compound  symmetry  method  largest atomic moment [μB]  magnetisation [T]  lead of parallel spins over the best other order [meV per magnetic atom]
CaY2Br6 (calcium yttrium bromide)  C2/m  rev-vdW-DF2  0.36  0.00  -26